First-principles data

- intermetallic SrCa2Ga3 [Cmmm]: r2SCAN meta-GGA mean Bader basin volume V_Bader of Sr 20.0 Å3, mean Bader basin volume V_Bader of Ca 15.2 Å3, mean Bader basin volume V_Bader of Ga 35.0 Å3